{"compound": "amorphous Ga-Zn mixed oxide with a molar Ga-to-Zn ratio of 2:1", "system": "Zn atom (bonded to 4 O; to 5 O without the defect; 2.12 Å from the defect) at an O vacancy (charge 0; the missing O was bonded to 2 Ga and 1 Zn; nearest metals Ga at 1.4 Å, Ga at 1.5 Å, Zn at 2.1 Å, Zn at 3.1 Å and Ga at 3.1 Å)", "method": "r2SCAN meta-GGA", "remark": "such values missed their lab check; a learned potential made the glass", "⁶⁷Zn quadrupolar coupling constant C_Q [MHz]": -20.1, "asymmetry ηQ of the quadrupole coupling tensor": 0.83}
{"compound": "α-cristobalite SiO2(101) with 4.9 single silanols per nm²", "system": "band of the C-N stretch of N bonded to C and Mo (mixed with the rock of CH3 bonded to C; skeletal bend at C bonded to three C and N; the lower in wavenumber of 2 such; one mode per cell) at the reacting site after the step O-H* + Mo(NtBu)2(NMe2)2 → O-Mo(NtBu)2(NMe2)* + HNMe2, 1.6 nm² cell", "method": "DFT (PBEsol)", "remark": "such values missed their lab check in r2SCAN+rVV10; the product may have lower forms", "harmonic normal-mode frequency [cm-1]": 1182}